Computed values

At the r2SCAN+rVV10 level, USb2O6 (Cmc2_1) shows a density of 6.83 g/cm³, an energy above competing phases of 46 meV/atom and a cohesive energy of 5.44 eV/atom.
At the r2SCAN level, Hf10Mo3Si (P6_3/mmc) shows a density of 12.23 g/cm³, an energy above competing phases of 53 meV/atom, a cohesive energy of 6.25 eV/atom and a states at Fermi level of 0.88 per eV per atom.